First-principles data

formula	space group	case	method	remark	result
Ba3Au2	R-3	(10-11) surface plane	RPBE	relaxed again to a volume 8% larger than its try's	adsorption energy of atomic hydrogen at the GGA-RPBE level -0.45 eV; NH2 adsorption energy (RPBE) -0.81 eV; RPBE adsorption energy of H relative to that of NH2 0.36 eV
PrMoO4Br	C2/m	(100) surface plane	RPBE	-	adsorption energy of atomic hydrogen at the GGA-RPBE level 0.75 eV
Mg30CdZnO32	P4/mmm	(001) surface	RPBE	-	adsorption energy of atomic hydrogen at the GGA-RPBE level 0.96 eV
LaCu2Sb2	Cmcm	-	RPBE	−0.49 eV on another face	adsorption energy of atomic hydrogen at the GGA-RPBE level -0.288 eV
LaMg5Ni2	Immm	(103) surface plane	RPBE	-	adsorption energy of atomic hydrogen at the GGA-RPBE level -0.50 eV; adsorption energy of atomic sulfur at the GGA-RPBE level -2.20 eV; ΔE_H* − ΔE_S* (RPBE) 1.70 eV
Hf3Ge2	P4/mbm	(211) surface plane	RPBE	-	adsorption energy of atomic hydrogen at the GGA-RPBE level -1.15 eV; adsorption energy of atomic chlorine at the GGA-RPBE level -2.51 eV; ΔE_H* − ΔE_Cl* (RPBE) 1.36 eV
Pb2GeTeSe2	P3m1	(11-20) surface plane	RPBE	relaxed again to a volume 10% larger than its try's	adsorption energy of atomic hydrogen at the GGA-RPBE level 0.76 eV
Mg3FeAl9Si5	P-62m	(0001) surface plane	RPBE	-	adsorption energy of atomic hydrogen at the GGA-RPBE level -0.25 eV
BaRu3O12	R3c	(01-12) surface plane	RPBE	relaxed again to an a axis 11% longer than its try's	adsorption energy of atomic hydrogen at the GGA-RPBE level -0.56 eV
LaCu2Al5	Immm	(103) surface plane	RPBE	-	adsorption energy of atomic hydrogen at the GGA-RPBE level -0.11 eV
Ti2CoNi	P4/mmm	(110) surface plane	RPBE	-	adsorption energy of atomic hydrogen at the GGA-RPBE level -0.62 eV; OH adsorption energy (RPBE) -1.69 eV; RPBE adsorption energy of H relative to that of OH 1.07 eV
L12 Ni3Ge	-	(111) surface plane	RPBE	-	adsorption energy of atomic hydrogen at the GGA-RPBE level -0.77 eV; adsorption energy of atomic sulfur at the GGA-RPBE level -1.485 eV; ΔE_H* − ΔE_S* (RPBE) 0.72 eV